crystalline Zr on amorphous Al2O3 with 4.5 O/nm² between them; r2SCAN (remark: a learned potential made the glass; this method failed its lab check); effective work function 3.550 eV
largely disordered Sr3Ir on top of a-HfO2; r2SCAN with HSE06 band edges (remark: a learned potential made the glass; doubtful); hole barrier 4.522 eV
In0.0625Al0.9375N/GaN on In0.0625Al0.9375N(0001); HSE06 + SOC (remark: this method failed a lab check: barrier for holes); hole barrier from the first layer into the second -0.680 eV
monolayer GaSe supported on graphite; r2SCAN+rVV10 with HSE06 band edges (remark: this method failed a lab check: a barrier's change between two contacts, against spectra); electron barrier 1.21 eV; hole barrier 1.777 eV
SiGe (Ge fraction 0.875)/AlGaAs (Al fraction 0.125) heterostructure on a (110) Ge substrate; HSE06 + SOC (remark: this method failed a lab check: barrier for electrons); electron barrier from the first layer into the second 0.080 eV
F-43m InAs(110) on F-43m GaSb(110); HSE06; valence offset (film less substrate) -0.60 eV [experiment: the interface of GaSb with InAs: valence band offset = 0.51 eV (GaSb's edge is the higher, broken-gap lineup; from measured gap break plus InAs gap)]
Pnma GeS(100)/P63mc CdS(11-20) interface; r2SCAN+rVV10; work of separation 0.29 J/m²; shortest distance across 2.88 Å; interface dipole -0.40 eV
F-43m GaAs(110) contacted by C2/m Pt3Si(10-1); r2SCAN+rVV10 with HSE06 band edges (remark: this method failed a lab check: a barrier's change between two metals on one substrate); electron barrier 0.62 eV; hole barrier 0.68 eV
Pm-3n Nb3Sn(110) on R-3c InF3(10-14); r2SCAN+rVV10 (remark: this method failed a lab check: work of separation); work of separation 2.88 J/m²
film of P-6m2 InSe(0001) on F-43m GaP(111)B; r2SCAN+rVV10 with HSE06 band edges; valence offset (film less substrate) -1.08 eV; conduction offset (film less substrate) -2.19 eV
ZrNi2Ga/InGaAs2(001) stack; r2SCAN with HSE06 band edges (remark: this method failed its lab check); electron barrier -0.21 eV; hole barrier 0.72 eV
Pmc21 AlGaN2(010)/Fm-3m Rh(100) interface; r2SCAN+rVV10 (remark: this method missed its lab check); static permittivity of the film's bulk crystal along the normal 8.62; electronic permittivity of the film's bulk crystal along the normal 4.74
TiNi3/F-terminated diamond(111) stack; r2SCAN with HSE06 band edges (remark: this method failed its lab check); electron barrier 1.35 eV; hole barrier 3.95 eV
monolayer HfSe2 supported on NbN(100); r2SCAN+rVV10; unrelaxed work of separation 1.354 J/m²; spacing 2.718 Å; work function of the contact 3.221 eV; change of vacuum level on adding the sheet 1.527 eV
Nb3In/AlGaSb2(110) stack; r2SCAN; interface energy 0.58 J/m²
F-43m GaP(110) on I4mm BaSrTi2O6(100) [perovskite (110)]; r2SCAN+rVV10; work of separation 0.67 J/m²; shortest distance across 1.62 Å; interface dipole 0.17 eV
Fm-3m CdO(100)/R-3c LaAlO3(01-12) interface; r2SCAN+rVV10; shortest distance across 2.13 Å
Amm2 BaTiO3(100)/Fm-3m GeTe(100) interface; r2SCAN+rVV10; work of separation 0.70 J/m²; shortest distance across 2.97 Å; interface dipole 0.79 eV
In0.75Al0.25As0.8125P0.1875/InGaP (In fraction 0.9375) heterostructure on a (001) InP substrate; HSE06 + SOC; electron barrier from the first layer into the second 0.035 eV; hole barrier from the first layer into the second 0.272 eV; calculated first layer's gap 1.058 eV; calculated second layer's gap 1.365 eV
Pb(111) on HfO2(001) (baddeleyite structure); r2SCAN+rVV10; spacing 2.51 Å
Fm-3m Ir(111)/Imma MgB7(011) interface; r2SCAN+rVV10; shortest distance across 2.04 Å; interface dipole 0.62 eV
C2/m Ni3Sn4(001)/Fm-3m BaO(100) interface; r2SCAN+rVV10; shortest distance across 2.14 Å; interface dipole 2.79 eV
LaPt5/Si(110) stack; r2SCAN with HSE06 band edges (remark: this method failed its lab check); electron barrier 0.72 eV; hole barrier 0.40 eV
I4/mmm MoSi2(001)/Fm-3m Rb2PbCl6(100) interface; r2SCAN+rVV10 (remark: this method failed a lab check: work of separation); work of separation 0.48 J/m²